Computed values

* diamond cubic silicon (space group Fd-3m), defect pair of gallium on a lattice site and aluminum on a lattice site, net spin 0 μB at charge 0 and 1 μB at charge -1: r²SCAN (remark: such energies were too low in their lab check) photon energy of vertical emission on electron capture at charge 0, if radiative 0.37 eV, vertical defect-to-conduction-band transition energy, initial charge -1 0.64 eV, vertical PL energy, valence band hole captured by the defect at q = -1 0.13 eV, vertical photoionization energy for hole emission from charge state 0 0.41 eV
* m-hafnia, defect pair of a niobium-for-hafnium substitution and a calcium-for-hafnium substitution, in its lowest form at each charge: r²SCAN (remark: not checked against measurements) relaxation volume (charge state -1, electron reservoir at the VBM) 4.5 Å³, relaxation volume in charge state -1 with the Fermi level at the conduction band minimum 3.7 Å³, rate of change of the formation energy with equibiaxial tensile strain in (001), charge -1, Fermi level at the top of the valence band -123 meV/%, rate of change of formation energy with axial tensile strain, stress applied along [100] only, charge -1, electron chemical potential at the valence band maximum -73 meV/%
* α-cristobalite SiO2(101) with 4.9 single silanols per nm², reaction O-AlMeCl* + H2O2 → O-AlCl(OMe)* + H2O (oxidant's insertion; following O-H* + AlMe2Cl → O-AlMeCl* + CH4; the grafted Al is bonded to one O and one OH of the surface), 1.63 nm² cell: r²SCAN+rVV10 theoretical E<sub>gap</sub> (thin slab, incl. surface states, before reaction) 5.51 eV, theoretical band gap of the thin slab after the reaction step (surface states included, any gas-phase product removed) 4.93 eV
* a Si dangling bond (backed by three Si) near the interface of HfSiO4 on Si(001), 0.5 Å into the Si from interface 2, the lower (001) face of Si against HfSiO4, total charge 0, reaction: Si-Cl + H2O → Si-OH + HCl: HSE (remark: one path at one site in one model; not checked against measurements) ΔE<sub>rxn</sub> 1.32 eV
* the reaction CH3CHOH* → CH3COH* + H* on Pt(111): rev-vdW-DF2 C-H bond length in the transition state (breaking bond) 1.40 Å, modulus of the imaginary harmonic frequency of the transition structure on a rigid slab 772 cm-1, net atomic Bader charges summed over the adsorbate in the transition state 0.22 e, change in forward activation energy on including zero-point energy -0.17 eV
* diamond-cubic germanium (space group Fd-3m), defect pair of a fluorine interstitial defect and the vacancy, at the measured lattice, charge -1, spin 1, about Cs symmetry, nucleus: Ge with 3 Ge at 2.45 to 2.50 Å and 1 F at 2.74 Å, with the most spin, mean of 2 alike: PBEsol on HSE06 geometries (remark: the ground state is unsure; probably depends on the cell's size; not a gapped ground state in this method; the isotropic part lacks core polarization) ⁷³Ge Fermi contact hyperfine interaction -82.7 MHz, uniaxial part (A∥ − A<sub>iso</sub>)/2 of the Ge-73 hyperfine tensor -4.78 MHz
* hydroxylated α-Al<sub>2</sub>O<sub>3</sub>(0001) surface with 15.3 bridging OH groups per nm², surface O atom (bonded to 2 Al, and to Sb of the adsorbate; accepting an H bond from O; 0.1 Å above the adsorbate-free surface's top heavy atom) beside the adsorbed product of the step O-H* + Sb(NMe2)3 → O-Sb(NMe2)2* + HNMe2, coverage 0.73 per nm²: r²SCAN+rVV10 (remark: the product may have lower forms) smallest bond length d(O–Al) 1.83 Å, longest O–Al bond length 1.96 Å, O(surface)-Sb(adsorbate) bond distance 1.95 Å, H-bond distance as acceptor, measured to the H on the donor O 2.19 Å
* amorphous 1:1:2 indium-gallium-zinc oxide, Zn atom (bonded to 4 O; 2.52 Å from the defect) at an O vacancy holding two H (charge +2; as one H on metal and a hydroxyl; the missing O was bonded to 1 In, 1 Ga and 2 Zn; nearest metals Zn at 2.0 Å, Zn at 2.0 Å, In at 2.2 Å, Ga at 2.4 Å and Zn at 3.4 Å): LAK on r²SCAN geometries (remark: such values missed their lab check; a learned potential made the glass) ⁶⁷Zn NQCC (C_Q) 17.9 MHz
* bilayer of GaSe-type Ga2SSe (S-Ga-Ga-Se from the bottom) on ZrS2 in AbC BaaB stacking, sites lettered from the bottom, anions in capitals, strained to a common lattice: DFT-LDA (remark: not checked against measurements) energy relative to AbC AccA stacking 18.87 meV per unit cell, interlayer spacing d (between the facing atomic planes) 2.960 Å, electrostatic potential offset between vacuum plateaus (top minus bottom) 190.4 mV, rigid-layer shear mode frequency 13.1 cm-1, ω<sub>LBM</sub> (rigid layers) 32.5 cm-1
* initially adsorbate-free p(2×2) buckled-dimer Si<sub>0.5</sub>Ge<sub>0.5</sub>(100), bearing 6.5 adsorbed H atoms per nm², removal of one surface atom as GeH4(g), 1.23 nm² cell: HSE06//r²SCAN+rVV10 (remark: not checked against measurements; an upper bound; one random arrangement of the alloy) lowest removal energy found among the sites, with any ligands supplied by the surface 5.23 eV
* Ir(111), with a quarter layer of O in fcc hollows (2×2), Br atom (in Br3Ti; bonded to Ti, and to Ir of the surface; one of 2 alike) of reacted TiBr4 (split into Br3Ti (on Ir and O) and Br (on Ir)), coverage 0.98 per nm²: r²SCAN ΔSCF on r²SCAN+rVV10 geometries (remark: not checked against measurements; other products may be lower) ΔBE(Br 3d5/2) vs. Br bonded to Ti in TiBr<sub>4</sub>(g) (adsorbate-free surface work function Φ added) -2.20 eV, Br 3d5/2 BE shift, initial-state part (adsorbate-free surface WF added, reference: Br bonded to Ti in gas-phase TiBr<sub>4</sub>) 0.20 eV, electronic relaxation part of the work-function-corrected bromine 3d5/2 XPS shift vs. Br attached to Ti in TiBr<sub>4</sub> vapour (Φ of the adsorbate-free surface added) -2.40 eV
* interstitial Co atom in hydrogenated amorphous carbon (a-C:H) containing 36 at.% H, charge +1, Fermi level at mid-gap, mean over cells' lowest sites: r²SCAN (remark: not checked against measurements; the glass is a bond-switching model) solution energy relative to bulk Co 2.31 eV, solution energy relative to an isolated Co atom -2.31 eV
* Al<sub>3</sub>Pd<sub>2</sub> (space group P-3m1), defect pair of an aluminum vacancy defect and a nitrogen interstitial defect, vacancy on the 2d Al site, in a hole beside the vacant site: RPBE (remark: not checked against measurements; a lower pair with a displaced host atom isn't counted; only metastable, as the same atoms are lower as a pair) relative formation energy of N (most stable site = 0) under extreme Pd-rich conditions, at which a native defect forms at no energy cost 1.81 eV, relative formation energy of N (most stable site = 0) under extreme Al-rich conditions, at which a native defect forms at no energy cost 2.96 eV, relative formation energy of N (most stable site = 0) at chemical potentials midway between the two limits 2.22 eV
* indium gallium zinc oxide (space group R3m), tungsten-for-indium substitution, ordered model, charge +2, 1 unpaired electron, no free-carrier scattering, 1e20 defects/cm³, averaged over directions: PBEsol (partly with r²SCAN force constants) + T-matrix and Boltzmann transport (remark: the same calculation in r2SCAN missed its lab check on dopants that give free carriers; leaves out scattering by the defect's spin or reorientation; the change in the bonds probably reaches beyond the atoms calculated; the real, disordered material conducts heat much less well; sensitive to a small gap between the defect's levels) phonon thermal conductivity at 300 K with the defect's mass mismatch but unchanged force constants 21.1 W/(m K)
* vanadium mononitride (space group P-6m2), platinum diffusing by the vacancy mechanism, on N's site, paired with a vacancy of N, rich limits set by the pure elements or spontaneous vacancies, ignoring other compounds: r²SCAN (remark: this method missed its lab check; may not be converged with the cell's size; an upper bound; diffusion in real samples may be far faster) E<sub>a</sub> for diffusion, equilibrium c<sub>v</sub>, V-rich 3.72 eV, E<sub>a</sub> for diffusion, equilibrium c<sub>v</sub>, N-rich 6.43 eV
* diffusion of titanium in bulk copper: GGA-PBEsol (remark: the same calculation in r2SCAN missed its lab check) E<sub>a</sub> (diffusion, incl. any defect formation) 1.98 eV
* amorphous 1:2:1 indium-gallium-zinc oxide, O atom (bonded to 3 Ga and 1 Zn at 1.86 to 2.24 Å), defect-free, quenched sample 7: r²SCAN (remark: such values missed their lab check; a learned potential made the glass) oxygen-17 quadrupolar coupling C_Q 3.41 MHz, EFG asymmetry parameter η 0.22
* the reaction SiH4* + F* → SiH3* + HF* on Si/Ti-terminated Ti5Si3(0001): r²SCAN+rVV10//rev-vdW-DF2 (remark: not checked against measurements; run without spin, with rev-vdW-DF2's change with spin added; the program warned about an electronic state) reaction energy with each species adsorbed separately 2.52 eV
* exchange reaction Sn(CH<sub>3</sub>)<sub>4</sub>(g) + Si<sub>2</sub>H<sub>6</sub>(g) → SnH(CH<sub>3</sub>)<sub>3</sub>(g) + CH<sub>3</sub>SiH<sub>2</sub>SiH<sub>3</sub>(g): transition-state theory with Eckart tunneling on PBE0-D3(BJ)//ωB97X-D3(BJ) (remark: not checked against measurements) common logarithm of the high-pressure limiting rate coefficient in cm³ molecule⁻¹ s⁻¹ at 100 °C -46.5, common logarithm of the high-pressure limiting rate coefficient in cm³ molecule⁻¹ s⁻¹ at 200 °C -39.6, common logarithm of the high-pressure limiting rate coefficient in cm³ molecule⁻¹ s⁻¹ at 300 °C -35.2, common logarithm of the high-pressure limiting rate coefficient in cm³ molecule⁻¹ s⁻¹ at 400 °C -32.0
* Al<sub>3</sub>Os<sub>2</sub> (space group I4/mmm), free-standing [110] NW (diameter 0.99 nm), 25 atoms per repeat, as Al15Os10: r²SCAN (remark: this method missed its lab check on elements' work functions; partly reconstructed from the ideal cut; magnetic here, unlike the bulk, perhaps spuriously) workfunction ϕ 4.39 eV
* non-crystalline In-Zn oxide of metal composition In:Zn = 2:1, O atom (bonded to 3 In and 1 Zn at 2.01 to 2.30 Å), defect-free, quenched sample 4: HSE06 on r²SCAN geometries (remark: such values missed their lab check; a learned potential made the glass) oxygen-17 quadrupolar coupling C_Q 3.20 MHz
* wurtzite aluminum nitride (space group P6<sub>3</sub>mc), aluminum antisite on the nitrogen site, net spin 2 μB at charge 0 and 1 μB at charge -1: HISS (remark: from an extrapolated curve; such barriers missed their lab check, and real ones can be far lower) classical electron capture barrier at charge 0 from the configuration coordinate diagram 0.64 eV
* GaN(0001), with OH on three in four of the top Ga atoms and H2O on the rest, etch step *Ga + *OH + HF(g) + HF(g) → *Ga-F + HF(g) + H2O(g) (HF turning OH into H2O, with a second HF as the proton's relay), 1.05 nm² cell: HSE06-D3(BJ)//r²SCAN+rVV10 (remark: not checked against measurements; a higher saddle may lie on the way; the polar slab has an unscreened field; the saddle covers only a later part of the step; the saddle may be that of another motion; the surface is metastable, as it has a lower form) activation energy from an intermediate 0.49 eV, transition-state energy vs. reactants at infinite separation -1.00 eV, overall barrier height with desorption, max(E<sub>j</sub> − E<sub>i</sub>) for state j after state i 1.24 eV
* thermal ALD of MoSi2 on Si-terminated hexagonal MoSi2(10-11) from MoCl5, then Si3H8, doses: 10 Pa for 2 s then 100 Pa for 10 s, with 5 s purges: a mean-field microkinetic model on RPBE//rev-vdW-DF2 (worse than guessing on published processes) (remark: this model missed its lab check; some by-products' volatility is assumed; saturation is unsure, as dense layers rebuild the surface; no growth of MoSi2; that may be false, as this functional puts deposition too far uphill) net growth per cycle (GPC) of Mo at 100 °C -0.018 atoms/nm², net growth per cycle (GPC) of Si at 100 °C -0.036 atoms/nm², net growth per cycle (GPC) of Mo at 200 °C -0.028 atoms/nm², net growth per cycle (GPC) of Si at 200 °C -0.056 atoms/nm²
* polar orthorhombic (Pca21) HfO<sub>2</sub> with Sc on 6.25% of the cation sites and compensating vacancies on 1.56% of the O sites, (001) film at +2% biaxial strain, one quasi-random Hf30Sc2O63 cell, uniform polarization reversal with oxygen crossing the cation planes, through Pbcm: HSE06 on r²SCAN+rVV10 geometries (remark: not checked against measurements) switching barrier E<sub>b</sub> 201.7 meV per formula unit
* the aqueous cleavage of the Si-O bond of Si(OH)F2-OSiH3 (a cluster model of SiO2) by HF, 6 further explicit waters, etchant at 1 mol/L, associative path: ωB97M-V/SMD//B3LYP-D4 (remark: this method missed its lab check) electronic energy of the post-reactive complex measured from the reactants at infinite separation -53.0 kJ/mol
* the reaction N2H4* → 2 NH2* on Mo(321) precovered with 3.6 N(CH3)2 per nm², 1.11 nm² cell: harmonic transition-state theory on r²SCAN+rVV10//rev-vdW-DF2 (remark: the same calculation in rev-vdW-DF2 missed its lab check on clean surfaces' barriers; any barrier to entering the layer is left out) log10 γ (reaction probability per gas-phase collision with the surface, no blocking by the layer, 300 °C) 0.0
* Ru(0001) with 1 ML of H in fcc sites, surface Ru atom (bonded to 4 H and 9 Ru, and to Al of the adsorbate; 0.2 Å above the adsorbate-free surface's top heavy atom; one of 2 alike) beside intact adsorbed AlH3(NMe3), coverage 0.99 per nm²: RPBE ΔSCF on r²SCAN+rVV10 geometries (remark: its lab check passed, but had no case like this) Ru 3d5/2 BE (vs. E<sub>F</sub>, one-point calibration to experiment) 279.96 eV, ΔBE(Ru 3d5/2) vs. the substrate peak -0.03 eV
* silver at the coincidence-lattice interface between Mo(110) and the N-terminated (000-1) face of wurtzite-structure AlN, one solute atom per 0.84 nm², matched at 6:5 surface cells, rotated by 19.5°, AlN strained by 1.4% and -0.6%: r²SCAN (remark: not checked against measurements; an idealized interface, with no sites tried inside the AlN; includes a transfer of charge that parted faces wouldn't have) solute segregation energy to the free AlN fracture surface relative to a substitutional site in bulk Mo (negative if bound) -1.95 eV
* amorphous LaAlO3, reaction Al-O + CH3OH → Al-OCH3 + H-O of one molecule with one Al-O bond, at one 1.75 Å bond picked as typical, with the attacked Al bonded to 4 O, and the leaving O to 2 Al and 2 La at angles of 85°, 121° and 126° to the bond: r²SCAN+rVV10 (remark: this method missed its lab check on reaction energies; a learned potential made the glass; other bonds change too; the search is unsure in glasses with a metal; the attacked bond doesn't fully break) Gibbs free energy of reaction at 25 °C with each gas at 1 bar 2.92 eV, Gibbs free energy of reaction at 400 °C with each gas at 1 bar 3.68 eV, Gibbs free energy of reaction at 900 °C with each gas at 1 bar 4.64 eV
* single Y atom on freestanding 1H-MoTe<sub>2</sub> monolayer with one Te vacancy in the top Te layer: RPBE on r²SCAN+rVV10 geometries (remark: the same calculation in r2SCAN+rVV10 missed its lab check) binding energy at the most stable site, relative to the free atom (positive = bound) 4.86 eV, energy relative to an adatom on the pristine sheet at its deepest site -3.54 eV
* zircon-type hafnium orthosilicate, defect pair of a fluorine-for-oxygen substitution and an aluminum-for-silicon substitution, in its lowest form at each charge: HSEsol (remark: the supercell may bias an open shell's anisotropy; not checked against measurements) lowest eigenvalue of the elastic dipole tensor in charge state +1, with the Fermi level at the VBM (positive for lattice expansion) 4.8 eV, middle eigenvalue of the elastic dipole tensor, charge state +1, E<sub>F</sub> at the valence band maximum (positive for lattice expansion) 6.0 eV, maximum eigenvalue of the elastic dipole tensor P<sub>ij</sub> for q = +1 and E<sub>F</sub> = E<sub>VBM</sub> (positive = expansive) 12.9 eV